{"compound": "intermetallic PdAu2Bi", "space_group": "P3m1, No. 156", "system": "under 8 GPa", "method": "PBEsol", "volume per atom [Å^3/atom]": 18.3}
{"compound": "CdGePBi", "space_group": "R3m", "method": "PBEsol", "lowest optical phonon frequency at Γ (imaginary shown as negative) [cm^-1]": 18.51}
{"compound": "Al2AsSb", "space_group": "R3m", "method": "revPBE+D3(BJ)", "electron band mass [mₑ]": 0.12}
{"compound": "In2Ga4Se3S3", "system": "sheet, +3% uniaxial strain along the shortest lattice vector", "method": "HSE06@PBE", "remark": "doubtful", "VBM depth below vacuum [eV]": 6.42}